Simulation summary

| formula | case | theory | Voronoi spin population of the atom [electrons] |
|---|---|---|---|
| wurtzite AlN | Ti–Ca complex (Ti_Al–Ca_Al), charge -1, spin 1/2, about Cs symmetry, nucleus: N with 3 Al at 1.86 to 1.87 Å and 1 Ti at 2.05 Å, 2.05 Å from the atom with the most spin | r²SCAN on HSE06 geometries | 0.032 |
| zinc-blende Si0.5Ge0.5 | interstitial Mn (Mn_i), an ordered alloy, charge +1, spin 2, about C3v symmetry, nucleus: Ge with 4 Si at 2.39 to 2.40 Å, 4.9 Å from the atom with the most spin, mean of 3 alike | r²SCAN on HSE06 geometries | 0.018 |